{"formula": "rhombohedral Ag1 Ni1 Si1 Sr1", "sg": "R3m", "xc": "rSCAN", "remark": "doubtful: it includes the strain energy of another functional's geometry", "energy of formation [eV per atom]": -0.3}
{"formula": "cubic Pd1 Ru1 Sb1", "sg": "F-43m", "xc": "HSE", "energy of formation [eV per atom]": -0.2}
{"formula": "NaRhCl6", "sg": "R-3", "xc": "mBEEF", "remark": "doubtful: it includes the strain energy of another functional's geometry", "energy of formation [eV per atom]": -0.8}
{"formula": "monoclinic ordered Si0.75Ge0.25C", "sg": "Cm", "case": "Cm ordering, 42% unlike pairs", "xc": "GGA-PBEsol", "energy of formation [eV per atom]": -0.1}
{"formula": "hexagonal Ge1 Hf1 Ru1", "sg": "P-62m", "xc": "HSE", "remark": "doubtful: it includes the strain energy of another functional's geometry", "energy of formation [eV per atom]": -0.9}
{"formula": "SrCuZnGe2", "sg": "I-4m2", "xc": "r²SCAN", "energy of formation [eV per atom]": -0.4}
{"formula": "rhombohedral CH6F6N3As", "sg": "R-3m", "xc": "r²SCAN+D4", "energy of formation [eV per atom]": -1.3}
{"formula": "orthorhombic Be1 Cu2 S4 Si1", "sg": "Ama2", "xc": "HSE", "energy of formation [eV per atom]": -0.7}
{"formula": "PtCu15", "sg": "P-6m2", "xc": "r²SCAN+SOC", "energy of formation [eV per atom]": 0.0}
{"formula": "CuGeO3", "sg": "R3c", "xc": "MACE-MPA-0 (machine-learned potential)", "energy of formation [eV per atom]": -1.2}
{"formula": "tetragonal Ge2 O7 Pb2 Zn1", "sg": "P-42_1m", "xc": "MS2", "remark": "doubtful: it includes the strain energy of another functional's geometry", "energy of formation [eV per atom]": -1.5}
{"formula": "rhombohedral Al4 As4 Bi3 In3", "sg": "R3m", "xc": "BEEF-vdW", "remark": "doubtful: it includes the strain energy of another functional's geometry", "energy of formation [eV per atom]": -0.1}
{"formula": "PtCu2Al4", "sg": "C2/m", "xc": "HSE", "energy of formation [eV per atom]": -0.4}
{"formula": "RbSO4F", "sg": "P-1", "xc": "SevenNet-l3i5 (machine-learned potential)", "energy of formation [eV per atom]": -1.3}
{"formula": "orthorhombic Li1 P1 Ru2", "sg": "Cmcm", "xc": "GGA-PBEsol", "energy of formation [eV per atom]": -0.4}
{"formula": "SrWF6", "sg": "P312", "xc": "vdW-DF-cx", "energy of formation [eV per atom]": -3.0}
{"formula": "CsSbN2", "sg": "Fd-3m", "xc": "PET-OMat-S (machine-learned potential)", "energy of formation [eV per atom]": 0.4}
{"formula": "rhombohedral Bi2 Ca1 Sn2", "sg": "R-3m", "xc": "r²SCAN", "energy of formation [eV per atom]": -0.3}
{"formula": "Zn3Al2O6", "sg": "R3m", "xc": "MACE-MPA-0 (machine-learned potential)", "energy of formation [eV per atom]": -2.2}
{"formula": "rhombohedral ordered Mg0.25Hg0.75S", "sg": "R3m", "xc": "TM", "energy of formation [eV per atom]": -0.4}
{"formula": "trigonal Ba6 Ir1 O1", "sg": "P-31m", "xc": "r²SCAN+rVV10", "energy of formation [eV per atom]": -0.7}
{"formula": "tetragonal La1 Pb1 Pd6", "sg": "P4/mmm", "xc": "r²SCAN", "energy of formation [eV per atom]": -0.6}
{"formula": "tetragonal N5 Sc4 Zr1", "sg": "I4/m", "xc": "HSE", "energy of formation [eV per atom]": -2.1}
{"formula": "tetragonal Au2 Pd1 Ta3", "sg": "P4/mmm", "xc": "optB88-vdW", "remark": "doubtful: it includes the strain energy of another functional's geometry", "energy of formation [eV per atom]": -0.1}
{"formula": "orthorhombic ordered ZrAl1.5Ga0.5", "sg": "Fmmm", "xc": "r²SCAN", "energy of formation [eV per atom]": -0.5}
{"formula": "Cr2TiTaN4", "sg": "Cm", "xc": "mBEEF", "remark": "doubtful: it includes the strain energy of another functional's geometry", "energy of formation [eV per atom]": -1.0}
{"formula": "HfSHCl", "sg": "R3m", "xc": "HSE06+D3(BJ)", "energy of formation [eV per atom]": -1.6}
{"formula": "monoclinic Cl4 I2 Ni1 V1", "sg": "C2/m", "xc": "rVV10", "energy of formation [eV per atom]": -1.0}
{"formula": "rhombohedral Al1 C1 Cr2", "sg": "R3m", "xc": "r²SCAN", "energy of formation [eV per atom]": -0.1}
{"formula": "TiPd6Bi", "sg": "P4/mmm", "xc": "DFT-LDA", "remark": "doubtful: it includes the strain energy of another functional's geometry", "energy of formation [eV per atom]": -0.4}
{"formula": "hexagonal La2 Pt1 Sb2", "sg": "P6_3/mmc", "xc": "SevenNet-l3i5 (machine-learned potential)", "energy of formation [eV per atom]": -1.2}
{"formula": "orthorhombic Bi1 Cu2 La1 O2 S2", "sg": "Cmm2", "xc": "r²SCAN", "energy of formation [eV per atom]": -1.6}